First-principles data

Q: What does r2SCAN meta-GGA give for the point defect Zn_{In} in bixbyite In2O3 in Ia-3, cubic (indium site with C2 site symmetry, charge-neutral, 1 unpaired electron)?
A: The Zn displacement from the ideal lattice site is 0.04 Å.